transition-state theory on rev-vdW-DF2//r2SCAN+rVV10 gives bis(ethylbenzene)molybdenum adsorbed on a full inhibitor layer of (dimethylamino)trimethylsilane (bound by SiMe3(NMe2) + H* → SiC3H9* + C2H7N; 2.8 per nm²) on amorphous SiO2 with 4.1 OH per nm² (1.45 nm² cell, gas at 10 Pa) (remark: not checked against measurements; one patch of a glass that a learned potential made; the slab has a lower form; with estimated vibrations) a log10 of the equilibrium fractional coverage by the intact molecule, ignoring reactions (250 °C) of -9.5.
transition-state theory on rev-vdW-DF2//r2SCAN+rVV10 predicts that MoCl5 adsorbed on a full inhibitor layer of diethyl sulfide (bound by Et2S → C2H5S* + C2H5*; 2.7 per nm²), less one molecule per cell, on clean W(110) (A = 1.48 nm², P = 10 Pa) (remark: not checked against measurements; the inhibitors move aside, over an unknown barrier; with estimated vibrations) has a log10 of the equilibrium fractional coverage by the intact molecule, ignoring reactions (400 °C) of 0.0.
transition-state theory on ωB97M-V//r2SCAN+rVV10 gives H2 adsorbed on amorphous Si3N4 with 4.3 NH2 and 4.3 NH per nm², carrying the product of N-H* + Ru(C6H6)(chd) → N-Ru(C6H6)(chd·H)* (A = 1.16 nm², P = 10 Pa) (remark: not checked against measurements; one patch of a glass that a learned potential made; the precursor's own reaction is doubtful; the slab has a lower form) a log10 of the equilibrium fractional coverage by the intact molecule, ignoring reactions (250 °C) of -7.4.